Relaxed structures from a DFT study of a vacancy of Be in BeO (P63mc)

They can include metastable forms and reference structures, such as a clean host or a free molecule. Learned potentials proposed many of the starting structures, and made any amorphous part.

A periodic cell (Be111O112, charge -2), relaxed in HSE06:
223
Lattice="-1.3454 -11.6513 4.3706 -9.4176 -6.9908 -4.3706 9.4176 2.3303 -8.7411" pbc="T T T"
O 2.692 -3.102 -11.459
O 0 -7.794 -11.424
O -1.368 -5.424 -11.424
O 1.368 -5.424 -11.424
Be 0 -6.214 -10.972
Be 1.347 -3.888 -10.925
O -1.345 -13.202 -9.275
O -0.002 -10.873 -9.274
O -1.348 -8.548 -9.266
O 1.35 -8.547 -9.266
O -2.695 -6.217 -9.267
O 0 -6.214 -9.274
O 2.696 -6.215 -9.267
O 1.345 -3.877 -9.268
O 4.034 -3.882 -9.276
O 5.379 -1.554 -9.276
Be -1.345 -14.775 -8.752
Be 6.741 -0.769 -8.752
Be 8.109 1.532 -8.769
Be -0.002 -12.431 -8.744
Be -1.346 -10.098 -8.741
Be 1.346 -10.099 -8.74
Be -2.692 -7.769 -8.738
Be 0.002 -7.763 -8.748
Be 2.696 -7.769 -8.737
Be -4.039 -5.44 -8.737
Be -1.342 -5.439 -8.747
Be 1.342 -5.439 -8.747
Be 4.037 -5.436 -8.739
Be 0 -3.104 -8.732
Be 2.69 -3.105 -8.74
Be 5.383 -3.103 -8.744
Be 4.04 -0.776 -8.742
O -1.346 -14.758 -7.085
O -2.689 -12.429 -7.089
O -0.002 -12.429 -7.089
O 2.686 -12.429 -7.089
O -4.031 -10.101 -7.09
O -1.347 -10.1 -7.088
O 1.332 -10.099 -7.087
O 3.99 -10.096 -7.089
O -5.336 -7.766 -7.09
O -2.679 -7.769 -7.087
O 0.001 -7.768 -7.089
O 2.684 -7.764 -7.087
O 5.358 -7.728 -7.089
O -4.029 -5.433 -7.089
O -1.343 -5.439 -7.093
O 1.344 -5.437 -7.093
O 4.031 -5.425 -7.089
O 6.726 -5.432 -7.089
O 0 -3.104 -7.089
O 2.693 -3.104 -7.096
O 5.382 -3.104 -7.09
O 8.07 -3.11 -7.088
O 4.039 -0.775 -7.093
O 6.728 -0.777 -7.086
Be -2.693 -15.54 -6.555
Be -4.038 -13.205 -6.557
Be -1.346 -13.212 -6.557
Be 1.347 -13.206 -6.558
Be -5.396 -10.867 -6.56
Be -2.694 -10.877 -6.555
Be -0.003 -10.877 -6.555
Be 2.687 -10.873 -6.556
Be -4.032 -8.543 -6.555
Be -1.342 -8.543 -6.556
Be 1.346 -8.544 -6.557
Be 4.043 -8.548 -6.563
Be -5.388 -6.217 -6.563
Be -2.689 -6.213 -6.556
Be 0.001 -6.21 -6.554
Be 2.69 -6.211 -6.556
Be 5.378 -6.211 -6.556
Be 4.034 -3.878 -6.553
Be 6.729 -3.884 -6.558
Be 8.078 -1.553 -6.556
Be 5.386 -1.549 -6.556
Be 6.73 0.78 -6.555
Be -1.345 -3.881 -6.548
Be 1.345 -3.881 -6.548
Be 2.69 -1.552 -6.547
O -5.38 -15.536 -4.905
O -2.69 -15.529 -4.897
O -6.721 -13.207 -4.903
O -4.035 -13.203 -4.905
O -1.346 -13.203 -4.905
O 1.344 -13.203 -4.905
O -5.38 -10.875 -4.906
O -2.691 -10.876 -4.905
O -0.002 -10.875 -4.905
O 2.685 -10.876 -4.902
O 5.374 -10.877 -4.9
O -6.72 -8.547 -4.9
O -4.032 -8.548 -4.902
O -1.343 -8.545 -4.906
O 1.346 -8.545 -4.905
O 4.037 -8.546 -4.904
O 6.725 -8.537 -4.899
O -5.383 -6.215 -4.905
O -2.695 -6.219 -4.907
O 0.001 -6.215 -4.906
O 2.696 -6.218 -4.907
O 5.382 -6.21 -4.901
O -1.362 -3.892 -4.923
O 1.362 -3.892 -4.923
O 4.043 -3.886 -4.906
O 6.728 -3.884 -4.904
O 2.706 -1.562 -4.923
O 5.387 -1.556 -4.906
Be -6.727 -14.756 -4.37
Be -4.036 -14.758 -4.368
Be -5.383 -12.424 -4.371
Be -2.69 -12.429 -4.363
Be -0.002 -12.429 -4.363
Be -6.741 -10.089 -4.38
Be -4.041 -10.098 -4.371
Be -1.347 -10.097 -4.369
Be 1.347 -10.099 -4.369
Be 4.049 -10.104 -4.377
Be -8.109 -7.789 -4.398
Be -5.394 -7.773 -4.378
Be -2.694 -7.768 -4.369
Be 0.002 -7.763 -4.368
Be 2.698 -7.769 -4.372
Be 5.393 -7.776 -4.377
Be -4.041 -5.439 -4.373
Be -1.347 -5.428 -4.36
Be 1.347 -5.428 -4.36
Be 4.037 -5.436 -4.37
Be 6.729 -5.441 -4.373
Be -2.684 -3.103 -4.367
Be 2.683 -3.102 -4.366
Be 5.38 -3.106 -4.37
Be 4.028 -0.782 -4.359
Be 0 -3.103 -4.309
Be 1.342 -0.778 -4.308
O 0 -3.29 -2.776
O 1.504 -0.684 -2.775
O -8.049 -17.049 -2.719
O -4.038 -14.757 -2.726
O -6.721 -14.748 -2.72
O -8.071 -12.431 -2.717
O -5.382 -12.424 -2.723
O -2.691 -12.428 -2.721
O 0 -12.427 -2.721
O -6.727 -10.097 -2.714
O -4.04 -10.099 -2.723
O -1.347 -10.097 -2.728
O 1.346 -10.098 -2.723
O 4.032 -10.1 -2.717
O -5.378 -7.767 -2.718
O -2.696 -7.778 -2.72
O 0.001 -7.776 -2.721
O 2.697 -7.777 -2.72
O 5.379 -7.764 -2.716
O -1.367 -5.477 -2.72
O 1.367 -5.477 -2.72
O -4.041 -5.44 -2.72
O 4.041 -5.439 -2.719
O -2.698 -3.111 -2.727
O 2.698 -3.11 -2.727
Be -8.069 -15.531 -2.186
Be -5.38 -15.533 -2.183
Be -9.418 -13.204 -2.19
Be -6.725 -13.201 -2.185
Be -4.036 -13.204 -2.177
Be -8.077 -10.874 -2.185
Be -5.384 -10.873 -2.183
Be -2.691 -10.875 -2.177
Be -0.002 -10.875 -2.177
Be 2.69 -10.875 -2.182
Be -6.73 -8.54 -2.184
Be -4.039 -8.547 -2.185
Be -1.346 -8.546 -2.184
Be 1.347 -8.545 -2.185
Be 4.039 -8.549 -2.187
Be -5.383 -6.214 -2.189
Be -2.692 -6.218 -2.186
Be 0 -6.207 -2.194
Be 2.692 -6.219 -2.186
Be -4.023 -3.877 -2.19
Be -1.308 -3.86 -2.2
Be 1.308 -3.86 -2.2
Be 2.651 -1.532 -2.199
Be -1.346 -13.204 -2.149
O -4.052 -13.214 -0.552
O -2.69 -10.856 -0.552
O -0.001 -10.855 -0.552
O -9.416 -17.857 -0.529
O -8.074 -15.529 -0.531
O -5.389 -15.539 -0.536
O -6.732 -13.205 -0.535
O -1.345 -13.204 -0.524
O -5.38 -10.875 -0.533
O 2.69 -10.874 -0.534
O -4.038 -8.539 -0.535
O -1.346 -8.535 -0.537
O 1.348 -8.538 -0.537
O -2.696 -6.215 -0.532
O 0 -6.212 -0.535
O -1.351 -3.889 -0.53
O 1.351 -3.889 -0.529
O 0 -1.553 -0.341
Be -8.083 -17.096 -0.008
Be -6.727 -14.759 0.001
Be -5.373 -12.433 0.011
Be -4.027 -10.101 0.012
Be -1.346 -10.105 0.004
Be 1.336 -10.1 0.011
Be -2.691 -7.766 0
Be 0 -7.762 -0.002
Be -1.344 -5.424 -0.009
Be 1.344 -5.424 -0.008
Be 0 -3.064 -0.028
Be -2.688 -12.429 0.062
O -2.85 -12.336 1.596
O -1.345 -10.089 1.644
O 0 -7.762 1.65
Be -3.997 -13.184 2.171
Be -2.689 -10.918 2.171
Be -0.002 -10.918 2.171
Be -1.345 -8.559 2.18

A periodic cell (Be111O112, net moment 2 μB), relaxed in HSE06:
223
Lattice="-1.3454 -11.6513 4.3706 -9.4176 -6.9908 -4.3706 9.4176 2.3303 -8.7411" pbc="T T T"
O -1.353 -5.424 -11.452
O 1.347 -5.43 -11.455
O 2.696 -3.103 -11.458
O 0.001 -7.767 -11.263
Be 0 -6.133 -10.931
Be 1.35 -3.876 -10.931
O -1.346 -13.198 -9.275
O 0.001 -10.875 -9.273
O -1.349 -8.547 -9.276
O 1.349 -8.546 -9.276
O -2.69 -6.216 -9.273
O 0 -6.211 -9.276
O 2.693 -6.212 -9.275
O 1.348 -3.881 -9.275
O 4.041 -3.881 -9.275
O 5.385 -1.55 -9.276
Be -1.346 -14.76 -8.746
Be 0.001 -12.433 -8.74
Be -1.344 -10.11 -8.734
Be 1.349 -10.107 -8.738
Be -2.701 -7.763 -8.734
Be 0.004 -7.766 -8.733
Be 2.7 -7.762 -8.741
Be -4.039 -5.439 -8.738
Be -1.351 -5.431 -8.738
Be 1.355 -5.431 -8.74
Be 4.038 -5.436 -8.741
Be 2.692 -3.105 -8.74
Be 5.38 -3.108 -8.738
Be 6.677 -0.716 -8.714
O -1.346 -14.755 -7.089
O -2.691 -12.426 -7.09
O 0.002 -12.427 -7.089
O 2.693 -12.427 -7.089
O -4.034 -10.098 -7.091
O -1.344 -10.098 -7.091
O 1.346 -10.097 -7.091
O 4.033 -10.095 -7.091
O -5.38 -7.769 -7.089
O -2.69 -7.769 -7.091
O 0 -7.768 -7.094
O 2.689 -7.765 -7.093
O 5.377 -7.763 -7.092
O -4.035 -5.441 -7.089
O -1.345 -5.437 -7.09
O 1.345 -5.436 -7.092
O 4.036 -5.435 -7.091
O 6.727 -5.438 -7.091
O 0.001 -3.107 -7.09
O 2.691 -3.106 -7.09
O 5.384 -3.106 -7.09
O 8.075 -3.113 -7.089
O 4.035 -0.776 -7.091
O 6.724 -0.773 -7.089
Be -2.696 -15.521 -6.557
Be -4.041 -13.2 -6.553
Be -1.346 -13.204 -6.556
Be 1.347 -13.204 -6.557
Be -2.694 -10.875 -6.553
Be 0.001 -10.876 -6.554
Be 2.692 -10.872 -6.557
Be -4.041 -8.547 -6.553
Be -1.347 -8.546 -6.554
Be 1.347 -8.544 -6.555
Be 4.036 -8.541 -6.557
Be -5.384 -6.219 -6.554
Be -2.692 -6.215 -6.556
Be 0.002 -6.213 -6.556
Be 2.69 -6.212 -6.554
Be 5.378 -6.215 -6.554
Be -1.343 -3.881 -6.555
Be 1.345 -3.882 -6.552
Be 4.032 -3.884 -6.552
Be 2.686 -1.554 -6.551
Be -5.389 -10.872 -6.547
Be 6.718 -3.896 -6.55
Be 5.366 -1.555 -6.549
Be 8.009 -1.591 -6.541
Be 6.727 0.793 -6.548
O -5.376 -15.544 -4.904
O -2.689 -15.533 -4.903
O -6.71 -13.236 -4.904
O -4.03 -13.207 -4.904
O -1.343 -13.204 -4.905
O 1.348 -13.203 -4.904
O -5.36 -10.876 -4.903
O -2.684 -10.874 -4.905
O 0.001 -10.874 -4.905
O 2.689 -10.872 -4.904
O 5.37 -10.865 -4.904
O -6.731 -8.547 -4.904
O -4.035 -8.544 -4.904
O -1.345 -8.545 -4.906
O 1.344 -8.544 -4.907
O 4.03 -8.538 -4.906
O 6.708 -8.514 -4.903
O -5.38 -6.215 -4.904
O -2.69 -6.216 -4.907
O 0 -6.217 -4.911
O 2.689 -6.212 -4.907
O 5.376 -6.204 -4.905
O -1.343 -3.884 -4.903
O 1.345 -3.883 -4.905
O 4.035 -3.881 -4.905
O 6.727 -3.882 -4.905
O 2.69 -1.554 -4.906
O 5.381 -1.553 -4.905
Be -6.721 -14.767 -4.371
Be -4.036 -14.757 -4.37
Be -1.344 -14.756 -4.37
Be -5.382 -12.428 -4.377
Be -2.69 -12.427 -4.37
Be -0.002 -12.427 -4.369
Be 2.679 -12.42 -4.369
Be -6.762 -10.115 -4.386
Be -4.036 -10.1 -4.372
Be -1.345 -10.099 -4.37
Be 1.343 -10.095 -4.37
Be 4.031 -10.083 -4.371
Be 6.746 -10.089 -4.381
Be -8.104 -7.79 -4.385
Be -5.393 -7.775 -4.375
Be -2.693 -7.77 -4.373
Be 0 -7.768 -4.371
Be 2.688 -7.763 -4.369
Be 5.377 -7.757 -4.37
Be -6.727 -5.439 -4.372
Be -4.037 -5.441 -4.374
Be -1.343 -5.442 -4.384
Be 1.345 -5.435 -4.365
Be 4.032 -5.433 -4.366
Be 6.725 -5.439 -4.368
Be 0.008 -3.102 -4.36
Be 2.687 -3.107 -4.36
Be 5.377 -3.108 -4.365
Be 1.343 -0.779 -4.36
Be 4.03 -0.779 -4.365
O -8.071 -17.091 -2.719
O -6.723 -14.767 -2.717
O -4.034 -14.76 -2.718
O -8.064 -12.441 -2.711
O -5.379 -12.43 -2.719
O -2.689 -12.428 -2.72
O 0 -12.428 -2.72
O -6.72 -10.099 -2.714
O -4.031 -10.097 -2.718
O -1.343 -10.099 -2.719
O 1.345 -10.1 -2.72
O 4.035 -10.097 -2.718
O -5.381 -7.767 -2.718
O -2.689 -7.768 -2.72
O -0.001 -7.772 -2.721
O 2.69 -7.772 -2.721
O 5.376 -7.761 -2.717
O -4.033 -5.437 -2.719
O -1.344 -5.442 -2.732
O 1.342 -5.449 -2.726
O 4.034 -5.436 -2.718
O -2.694 -3.104 -2.731
O -0.003 -3.109 -2.707
O 2.692 -3.105 -2.722
O 1.347 -0.777 -2.721
Be -1.333 -3.877 -2.268
Be -8.069 -15.542 -2.183
Be -5.38 -15.54 -2.186
Be -9.403 -13.215 -2.178
Be -6.717 -13.217 -2.188
Be -4.034 -13.204 -2.188
Be -1.345 -13.205 -2.181
Be -8.001 -10.915 -2.19
Be -5.372 -10.875 -2.191
Be -2.688 -10.875 -2.184
Be 0 -10.876 -2.182
Be 2.689 -10.872 -2.182
Be -6.726 -8.544 -2.191
Be -4.036 -8.545 -2.189
Be -1.343 -8.548 -2.186
Be 1.347 -8.547 -2.185
Be 4.034 -8.541 -2.184
Be -5.381 -6.215 -2.188
Be -2.688 -6.217 -2.197
Be 0.009 -6.218 -2.19
Be 2.688 -6.215 -2.18
Be -4.036 -3.882 -2.197
Be 2.682 -1.559 -2.178
Be 1.343 -3.888 -2.128
Be -0.005 -1.554 -2.128
O -1.509 -3.979 -0.597
O 1.439 -3.966 -0.552
O -0.025 -1.431 -0.551
O -9.409 -17.846 -0.531
O -8.069 -15.531 -0.533
O -5.381 -15.537 -0.535
O -6.724 -13.206 -0.533
O -4.037 -13.204 -0.538
O -1.346 -13.206 -0.533
O -5.38 -10.874 -0.535
O -2.69 -10.874 -0.535
O 0 -10.877 -0.534
O 2.691 -10.878 -0.534
O 1.348 -8.554 -0.534
O -4.034 -8.542 -0.535
O -1.344 -8.548 -0.533
O -2.685 -6.213 -0.535
O 0.003 -6.23 -0.533
Be -6.725 -14.76 -0.002
Be -4.038 -14.755 -0.013
Be -5.379 -12.427 -0.001
Be -2.689 -12.429 0.006
Be -4.034 -10.1 0
Be -1.344 -10.104 0.004
Be 1.344 -10.104 0.003
Be -2.689 -7.783 0.001
Be 0.009 -7.781 0
Be -1.317 -5.512 0.027
Be 1.363 -5.425 -0.011
O -2.702 -12.424 1.645
O -1.346 -10.098 1.653
O 0.002 -7.771 1.653
Be -4.033 -13.195 2.181
Be -2.693 -10.876 2.191
Be -0.001 -10.883 2.194
Be -1.343 -8.551 2.189

A periodic cell (Be111O112, charge +1, net moment 3 μB), relaxed in HSE06:
223
Lattice="-1.3454 -11.6513 4.3706 -9.4176 -6.9908 -4.3706 9.4176 2.3303 -8.7411" pbc="T T T"
O -1.351 -5.433 -11.456
O 1.352 -5.433 -11.456
O 2.694 -3.105 -11.46
O 0 -7.767 -11.327
Be 0.001 -6.161 -10.922
Be 1.35 -3.869 -10.92
O -1.345 -13.209 -9.274
O 0 -10.877 -9.272
O -1.348 -8.546 -9.279
O 1.349 -8.546 -9.279
O -2.692 -6.213 -9.273
O 0.001 -6.211 -9.279
O 2.694 -6.212 -9.272
O 1.347 -3.882 -9.275
O 4.04 -3.882 -9.274
O 5.386 -1.55 -9.275
Be -1.345 -14.756 -8.736
Be 0 -12.432 -8.737
Be -1.346 -10.106 -8.735
Be 1.346 -10.105 -8.736
Be -2.697 -7.765 -8.736
Be 0 -7.768 -8.737
Be 2.698 -7.764 -8.736
Be -1.351 -5.432 -8.737
Be 1.352 -5.432 -8.737
Be 4.041 -5.435 -8.738
Be 2.693 -3.105 -8.74
Be 5.38 -3.108 -8.737
Be 6.686 -0.738 -8.71
O -1.345 -14.759 -7.089
O -2.691 -12.428 -7.089
O 0.001 -12.428 -7.089
O 2.693 -12.427 -7.09
O -4.037 -10.098 -7.09
O -1.345 -10.098 -7.091
O 1.346 -10.098 -7.091
O 4.037 -10.098 -7.09
O -5.381 -7.768 -7.089
O -2.69 -7.768 -7.091
O 0 -7.768 -7.095
O 2.691 -7.768 -7.091
O 5.382 -7.769 -7.09
O -4.036 -5.438 -7.09
O -1.345 -5.437 -7.092
O 1.346 -5.437 -7.092
O 4.038 -5.438 -7.09
O 6.727 -5.44 -7.09
O 0 -3.107 -7.09
O 2.692 -3.107 -7.09
O 5.383 -3.107 -7.089
O 8.073 -3.114 -7.086
O 4.035 -0.776 -7.091
O 6.722 -0.774 -7.086
Be -4.037 -13.201 -6.555
Be -1.345 -13.201 -6.554
Be 1.346 -13.202 -6.555
Be -5.378 -10.874 -6.563
Be -2.69 -10.875 -6.556
Be 0 -10.875 -6.555
Be 2.69 -10.874 -6.556
Be -4.034 -8.544 -6.557
Be -1.345 -8.545 -6.556
Be 1.346 -8.545 -6.556
Be 4.035 -8.544 -6.556
Be -5.379 -6.213 -6.557
Be -2.691 -6.215 -6.558
Be 0.001 -6.215 -6.56
Be 2.692 -6.214 -6.557
Be 5.38 -6.216 -6.555
Be -1.345 -3.883 -6.561
Be 1.346 -3.883 -6.562
Be 4.035 -3.886 -6.557
Be 2.689 -1.553 -6.56
Be 8.027 -1.58 -6.551
Be -2.695 -15.521 -6.549
Be 6.718 -3.895 -6.549
Be 5.368 -1.557 -6.55
Be 6.718 0.782 -6.541
O -5.382 -15.534 -4.905
O -2.692 -15.533 -4.904
O -6.731 -13.203 -4.905
O -4.039 -13.202 -4.904
O -1.346 -13.204 -4.905
O 1.347 -13.204 -4.905
O -5.384 -10.871 -4.905
O -2.691 -10.874 -4.905
O 0 -10.874 -4.906
O 2.689 -10.873 -4.905
O 5.376 -10.871 -4.901
O -6.72 -8.541 -4.901
O -4.033 -8.543 -4.904
O -1.344 -8.544 -4.906
O 1.345 -8.544 -4.906
O 4.034 -8.543 -4.904
O 6.726 -8.548 -4.904
O -5.379 -6.212 -4.904
O -2.69 -6.214 -4.907
O 0.001 -6.216 -4.91
O 2.691 -6.214 -4.907
O 5.382 -6.215 -4.904
O -1.344 -3.883 -4.906
O 1.346 -3.883 -4.906
O 4.037 -3.884 -4.906
O 6.727 -3.886 -4.904
O 2.692 -1.553 -4.908
O 5.381 -1.554 -4.904
Be -5.384 -17.088 -4.368
Be -6.726 -14.77 -4.368
Be -4.038 -14.756 -4.37
Be -1.345 -14.755 -4.369
Be -5.379 -12.429 -4.368
Be -2.69 -12.427 -4.371
Be -0.001 -12.427 -4.371
Be 2.681 -12.422 -4.369
Be -4.024 -10.093 -4.369
Be -1.344 -10.098 -4.372
Be 1.341 -10.096 -4.371
Be 4.02 -10.088 -4.368
Be -5.364 -7.758 -4.368
Be -2.686 -7.767 -4.372
Be 0 -7.77 -4.373
Be 2.687 -7.766 -4.372
Be 5.372 -7.761 -4.368
Be -6.716 -5.431 -4.367
Be -4.032 -5.435 -4.372
Be -1.344 -5.442 -4.384
Be 1.346 -5.442 -4.384
Be 4.036 -5.437 -4.373
Be 6.726 -5.44 -4.368
Be 0 -3.107 -4.396
Be 2.696 -3.104 -4.384
Be 5.381 -3.108 -4.369
Be 4.036 -0.776 -4.371
Be -6.684 -10.059 -4.34
Be 6.673 -10.081 -4.34
Be -8.018 -7.751 -4.34
O -8.072 -17.091 -2.719
O -6.727 -14.76 -2.72
O -4.036 -14.758 -2.72
O -8.072 -12.435 -2.715
O -5.382 -12.427 -2.72
O -2.691 -12.427 -2.72
O 0 -12.428 -2.721
O -6.72 -10.094 -2.716
O -4.034 -10.096 -2.72
O -1.345 -10.097 -2.721
O 1.345 -10.097 -2.72
O 4.035 -10.096 -2.718
O -5.379 -7.766 -2.718
O -2.688 -7.766 -2.719
O 0 -7.767 -2.719
O 2.69 -7.766 -2.72
O 5.38 -7.765 -2.719
O -4.032 -5.435 -2.719
O -1.341 -5.437 -2.727
O 1.343 -5.437 -2.727
O 4.034 -5.435 -2.719
O -2.689 -3.104 -2.726
O 0.001 -3.107 -2.715
O 2.69 -3.104 -2.727
O 1.348 -0.78 -2.726
Be -8.071 -15.539 -2.184
Be -5.38 -15.537 -2.187
Be -9.417 -13.216 -2.17
Be -6.717 -13.215 -2.179
Be -4.034 -13.205 -2.189
Be -1.345 -13.203 -2.192
Be -8.026 -10.901 -2.181
Be -5.367 -10.877 -2.18
Be -2.687 -10.874 -2.188
Be 0 -10.874 -2.188
Be 2.687 -10.873 -2.184
Be -6.717 -8.538 -2.17
Be -4.032 -8.543 -2.184
Be -1.344 -8.546 -2.187
Be 1.345 -8.546 -2.187
Be 4.033 -8.542 -2.184
Be -5.378 -6.211 -2.183
Be -2.69 -6.216 -2.192
Be 0.001 -6.22 -2.193
Be 2.692 -6.216 -2.193
Be -4.038 -3.883 -2.192
Be -1.342 -3.882 -2.247
Be 1.343 -3.882 -2.248
Be 0 -1.557 -2.246
Be 2.696 -1.551 -2.192
O -1.468 -3.955 -0.577
O 1.469 -3.955 -0.577
O 0.001 -1.412 -0.576
O -9.416 -17.87 -0.534
O -8.072 -15.536 -0.533
O -5.381 -15.535 -0.535
O -6.726 -13.206 -0.534
O -4.037 -13.204 -0.538
O -1.345 -13.205 -0.535
O -5.38 -10.874 -0.534
O -2.691 -10.874 -0.536
O 0.001 -10.875 -0.536
O 2.691 -10.875 -0.534
O -4.034 -8.543 -0.534
O -1.345 -8.547 -0.533
O 1.346 -8.547 -0.533
O -2.686 -6.213 -0.534
O 0.001 -6.221 -0.53
Be -6.726 -14.759 0.001
Be -4.04 -14.756 -0.013
Be -5.381 -12.428 0
Be -2.694 -12.426 -0.013
Be 0.004 -12.426 -0.013
Be -4.034 -10.098 0
Be -1.345 -10.102 -0.002
Be 1.346 -10.101 -0.001
Be -2.69 -7.779 0.003
Be 0 -7.786 0.003
Be -1.332 -5.493 0.031
Be 1.333 -5.493 0.031
O -2.692 -12.431 1.644
O -1.345 -10.102 1.652
O 0 -7.77 1.653
Be -4.04 -13.202 2.179
Be -2.692 -10.873 2.179
Be 0.002 -10.873 2.179
Be -1.346 -8.549 2.188
